* perovskite SrTiO3 with 3 Ba for Sr in 4 formula units, lowest arrangement found, stress-free: PBEsol (remark: not checked against measurements; a lower form of the perovskite cell exists) energy with respect to 0.25 SrTiO3 + 0.75 BaTiO3 in their perovskite phases 17.5 meV per formula unit
* α-cristobalite SiO2(101) with 4.9 single silanols per nm², surface O atom (bonded to Si, and to O of the adsorbate; 2.3 Å below the adsorbate-free surface's top heavy atom) beside adsorbed atomic O, coverage 0.61 per nm²: r2SCAN on r2SCAN+rVV10 geometries (remark: at best metastable, as a reacted form is lower; a bond of the surface opens; less sure, as electrons probably drifted into a level that the hole pulls down) Q_Bader of O (final state, incl. core-hole charge) -0.46 e
* splitting of an adsorbed NCCN molecule into 2 CN adspecies on Ru(0001): rev-vdW-DF2 (remark: this method missed its lab check) barrier height from the adsorbed reactant to the transition state 0.45 eV
* gas-phase reaction Y(NMe2)3 → YH(NMe2)2 + MeN=CH2: PBE0-D3(BJ) (remark: not checked against measurements) reaction enthalpy at 298 K 197.0 kJ mol⁻¹, reaction entropy ΔS_r (298 K, 1 bar) 170 J/(mol K)
* perovskite-type KTaO3, (001) film at +3% biaxial strain, space group Amm2, pseudocubic axes a ≤ b, single domain at 0 K and fixed strain: LDA (remark: the same calculation in r2SCAN+rVV10 missed its lab check; the cell is polar, so this may be a frozen ferroelectric's response; the soft mode is very sensitive to the pseudopotentials) mean static relative permittivity 30.6, out-of-plane static dielectric constant 33.2, ε_a(0) 29.3, total (electronic + ionic) dielectric constant along b 29.4, static dielectric tensor component ε_cc 33.2
* iridium (Fm-3m), free-standing [100] nanowire (d = 0.65 nm), 9 atoms per period: PBEsol on rescaled r2SCAN geometries (remark: this method missed its lab check on elements' work functions) electron work function 4.80 eV
* a-Si3N4 with 4.3 NH2/nm² and 4.3 NH/nm², tetrakis(dimethylamido)hafnium adsorbed on a full inhibitor layer of butanoic acid (bound by nPrCOOH + NH2* → C4H7O2* + NH3; 4.3 per nm²), cell footprint 1.16 nm²: transition-state theory on HSE06-D3(BJ)//r2SCAN+rVV10 (remark: not checked against measurements; one patch of a glass that a learned potential made; the slab has a lower form; with estimated vibrations) log10 of the rate constant for non-dissociative desorption in s⁻¹ at 150 °C 11.2, log10 of the rate constant for non-dissociative desorption in s⁻¹ at 250 °C 12.7
* underdense amorphous InGaZnO4 of density 5.24 g/cm³, O atom (of a hydroxyl; neighbours Zn at 1.96 Å (which has 3 O), Zn at 2.16 Å (5 O), In at 2.22 Å (3 O); H at 0.984 Å; 0.98 Å from the defect) at interstitial H (charge -1; as a hydroxyl; nearest metals Zn at 2.3 Å, Zn at 2.6 Å, In at 2.9 Å, In at 3.0 Å and In at 3.3 Å): HSE06 ΔSCF on r2SCAN geometries (remark: a learned potential made the glass; metals trap two of the electrons, and in HSE06 such forms are almost never as stable as charge +1; without the cell's charged background, about 0.2 eV higher per unit of positive charge) O 1s XPS binding energy shift vs. the mean over O atoms in the defect-free film 1.57 eV